Simulation summary

[DFT-r2SCAN] In2O3 (space group Ia-3) with 6.25% of the In atoms replaced by Si (1.9×10²¹ cm⁻³), periodic array of neutral dopants, site beside 6 O, at the undoped r2SCAN lattice, site symmetry -3, no spin-orbit coupling (remark: the same calculation in HSE06 missed its lab check; another form is close in energy, and other methods may prefer it): calculated change in E_g with doping (host-like valence edge to host-like conduction edge) = -0.126 eV